First-principles data

HSE06 (partly with r2SCAN force constants) + T-matrix and Boltzmann transport predicts that the point defect Zn_i in C [Fd-3m, No. 227] (charge -1, 1 unpaired electron, no free-carrier scattering, 1e20 defects/cm³) (remark: the same calculation in r2SCAN missed its lab check on dopants that give free carriers; leaves out scattering by the defect's spin or reorientation; from a small supercell, whose images affect the defect strongly) has a mean defect scattering rate of 4 THz phonons of 2.6 ns⁻¹, a mean defect scattering rate of 6 THz phonons of 58 ns⁻¹, a mean defect scattering rate of 8 THz phonons of 590 ns⁻¹, a mean defect scattering rate of 12 THz phonons of 100 ns⁻¹, a mean defect scattering rate of 16 THz phonons of 170 ns⁻¹ and a mean defect scattering rate of 24 THz phonons of 160 ns⁻¹.

r2SCAN + T-matrix and Boltzmann transport predicts that the point defect F_C in 3C-CSi (charge +3, no free-carrier scattering, 1e20 defects/cm³) (remark: this method missed its lab check on dopants that give free carriers; the defect's scattering is probably a little low; rough, as a distortion around the defect is nearly unstable) has a mean defect scattering rate of 2 THz phonons of 1.2 ns⁻¹, a mean defect scattering rate of 3 THz phonons of 21 ns⁻¹, a mean defect scattering rate of 4 THz phonons of 360 ns⁻¹, a mean defect scattering rate of 6 THz phonons of 23 ns⁻¹, a mean defect scattering rate of 8 THz phonons of 110 ns⁻¹ and a mean defect scattering rate of 12 THz phonons of 79 ns⁻¹.